DFT results

crystal & space group & theory & enthalpy of formation [eV per atom] \\
\hline
SnHg$_2$Pb$_4$Te$_7$ & R3m, No. 160 & MACE-MPA-0 (machine-learned potential) & -0.29 \\
MoVN & P4/nmm, No. 129 & MS-B86bl & -0.58 \\